- CsHg2F5 (Immm): r2SCAN nearest neighbours (Hg–F) 2.26 Å, nearest neighbours (Cs–F) 2.98 Å
- C2H12FFeN6O8S2 (C2/c): r2SCAN+rVV10 nearest neighbours (N–H) 1.01 Å, nearest neighbours (C–N) 1.33 Å, nearest neighbours (O–S) 1.45 Å, nearest neighbours (Fe–F) 1.94 Å
- Cu14AuSn (Amm2): r2SCAN nearest neighbours (Cu–Cu) 2.48 Å, nearest neighbours (Cu–Au) 2.59 Å, nearest neighbours (Cu–Sn) 2.60 Å
- RbTl2BiBr6 (R3): r2SCAN+rVV10 nearest neighbours (Bi–Br) 2.86 Å, nearest neighbours (Rb–Br) 3.28 Å, nearest neighbours (Tl–Br) 3.28 Å
- Li2Sr3In (P-3m1): r2SCAN nearest neighbours (Li–Sr) 3.48 Å, nearest neighbours (Sr–In) 3.51 Å
- Ti2CuSi4 (Cmcm): r2SCAN nearest neighbours (Cu–Si) 2.38 Å, nearest neighbours (Si–Si) 2.39 Å, nearest neighbours (Ti–Si) 2.58 Å
- RaGaH5 (P2_1): r2SCAN nearest neighbours (Ga–H) 1.56 Å, nearest neighbours (H–H) 2.65 Å, nearest neighbours (Ra–H) 2.80 Å
- NaTl3F6 (Fm-3m): r2SCAN nearest neighbours (Tl–F) 2.16 Å, nearest neighbours (Na–F) 2.23 Å
- Zr3NiIrAuAl3 (P-6): r2SCAN nearest neighbours (Ni–Al) 2.48 Å, nearest neighbours (Au–Al) 2.74 Å, nearest neighbours (Zr–Ir) 2.74 Å
- TiMoCr4 (F-43m): r2SCAN nearest neighbours (Cr–Cr) 2.40 Å, nearest neighbours (Mo–Cr) 2.81 Å, nearest neighbours (Ti–Cr) 2.82 Å
- V13W3 (Amm2): r2SCAN nearest neighbours (V–V) 2.58 Å, nearest neighbours (V–W) 2.61 Å
- Ti3CTe (Cmcm): r2SCAN nearest neighbours (Ti–C) 2.11 Å, nearest neighbours (Ti–Te) 2.80 Å
- Sr2Cu4Al5 (Fmmm): r2SCAN nearest neighbours (Cu–Al) 2.49 Å, nearest neighbours (Sr–Cu) 3.16 Å
- BaLa3Ru (Pmmm): r2SCAN nearest neighbours (La–Ru) 2.83 Å, nearest neighbours (Ba–La) 4.21 Å
- ZnIn4Ga (I422): r2SCAN nearest neighbours (Zn–Ga) 2.78 Å, nearest neighbours (Zn–In) 3.00 Å
- MgV4GaC2 (P-6m2): r2SCAN nearest neighbours (V–C) 1.99 Å, nearest neighbours (V–Ga) 2.69 Å, nearest neighbours (Mg–Mg) 2.93 Å
- NiCu2Au2 (C2/m): r2SCAN nearest neighbours (Cu–Au) 2.60 Å, nearest neighbours (Ni–Au) 2.61 Å
- BaAgP3O9 (P2_12_12_1): r2SCAN nearest neighbours (P–O) 1.48 Å, nearest neighbours (Ag–O) 2.36 Å, nearest neighbours (Ba–O) 2.71 Å
- PbSnV2O8 (C2/m): r2SCAN nearest neighbours (V–O) 1.64 Å, nearest neighbours (Sn–O) 2.03 Å, nearest neighbours (Pb–O) 2.56 Å
- Sr3P6O6N8 (P-3): r2SCAN nearest neighbours (P–O) 1.53 Å, nearest neighbours (P–N) 1.60 Å, nearest neighbours (Sr–O) 2.62 Å
- C9H16O4 (P-1): r2SCAN+rVV10 nearest neighbours (H–O) 0.98 Å, nearest neighbours (C–H) 1.09 Å, nearest neighbours (C–O) 1.22 Å
- C2H4AlCl4Cu (Pna2_1): r2SCAN+rVV10 nearest neighbours (C–H) 1.09 Å, nearest neighbours (Cu–C) 2.03 Å, nearest neighbours (Al–Cl) 2.11 Å
- Ag2Al13 (P-1): r2SCAN nearest neighbours (Ag–Al) 2.79 Å, nearest neighbours (Al–Al) 2.79 Å
- Ca2CrN3 (C2/c): r2SCAN nearest neighbours (Cr–N) 1.73 Å, nearest neighbours (Ca–N) 2.41 Å